| Compound | Space group | Case | Theory | Remark | Formation energy [eV] |
|---|---|---|---|---|---|
| CoNi$_2$Si$_2$Ti | Pmc2$_1$, no. 26 | neutral Co vacancy defect (Vac$_{Co}$), 24-atom cell, chemical potentials of the pure elements | r2SCAN | doubtful: it includes the strain energy of another functional's geometry | 1.24 |
| ordered Zr$_{0.5}$Ti$_{0.5}$O$_2$ | Pmc2$_1$, no. 26 | neutral O vacancy defect (Vac$_{O}$) (next to 1 Ti and 2 Zr), 24-atom cell, chemical potentials of the pure elements | LDA | - | 6.05 |